r2SCAN+D3(BJ) run on MgSnN2(11-20) in R3m, rhombohedral, t_film = 5.1 Å finished: conduction band minimum below the vacuum level = 4.77 eV
DFT (LDA) run on BaCd2Sb2(10-11) in P-3m1, trigonal, t_film = 11.0 Å finished: conduction band minimum below the vacuum level = 3.28 eV
DFT-HSE06 run on chalcostibite CuSbS2 in Pnma, (100) surface, 9.2 Å film finished: conduction band minimum below the vacuum level = 4.17 eV [expt.: CuSbS2 (Pnma): electron affinity 3.43 eV (XPS)]
DFT-r2SCAN run on Al3GaTeSeS2, atomically thin sheet (remark: doubtful) finished: conduction band minimum below the vacuum level = 3.64 eV
r2SCAN+rVV10 run on ZnCl2 in R-3m, rhombohedral, atomically thin sheet, 2-layer finished: conduction band minimum below the vacuum level = 3.11 eV
rVV10 run on rhombohedral WS2, atomically thin sheet, 2-layer (remark: doubtful) finished: conduction band minimum below the vacuum level = 3.99 eV
DFT-PBEsol run on tetragonal PbO, atomically thin sheet, layer count 1 finished: conduction band minimum below the vacuum level = 1.82 eV
HSE03 run on CrPS4 in C2/m, monoclinic, atomically thin sheet, layer count 1 (remark: doubtful: the run may have ended in a false, metastable or unconverged electronic or spin state) finished: conduction band minimum below the vacuum level = 4.53 eV
DFT-PBE run on La4Y2O9(100) in C2/m, monoclinic, t_film = 13.5 Å finished: conduction band minimum below the vacuum level = 2.24 eV
DFT-PBE run on InP(110), t_film = 6.3 Å finished: conduction band minimum below the vacuum level = 4.48 eV [expt.: electron affinity 4.38 eV (single crystal, (110) face, photoelectric threshold minus gap)]
optB88-vdW run on Si2GeC(010) in Cm, monoclinic, t_film = 3.4 Å finished: conduction band minimum below the vacuum level = 3.97 eV
revPBE run on MgSnBi2(11-20) in R3m, rhombohedral, t_film = 4.8 Å finished: conduction band minimum below the vacuum level = 3.77 eV